DFT results

| compound | space group | system | functional | E_surf [J/m2] |
|---|---|---|---|---|
| Ge3Te4 | R-3m | (01-18)-oriented surface | r2SCAN+rVV10 | 0.3 |
| Mn2VGa | Fm-3m | (100)-oriented surface | r2SCAN | 1.8 |
| Sc4Pd3In | Im-3m | (111)-oriented surface | r2SCAN | 1.3 |
| MgZrAl2 | P4/mmm | (211)-oriented surface | r2SCAN | 1.6 |
| Nd2InTe | R-3m | (10-14) surface | r2SCAN+rVV10 | 0.8 |
| calcium magnesium silicide | Pnma | (101)-oriented surface | r2SCAN+rVV10 | 1.0 |
| SrPd6As4 | P-6m2 | (11-22)-oriented surface | r2SCAN | 0.8 |
| barium trisulfide | P-421m | (101)-oriented surface | r2SCAN+rVV10 | 0.5 |
| Ti3Se4 | C2/m | (101)-oriented surface | r2SCAN | 0.3 |
| Y6C2N | C2/m | (20-1)-oriented surface | r2SCAN | 1.0 |
| ZnFeCrO4 | Imma | (101)-oriented surface | r2SCAN+U | 1.6 |
| Ni6CuAl | P4/mmm | (111)-oriented surface | r2SCAN | 2.3 |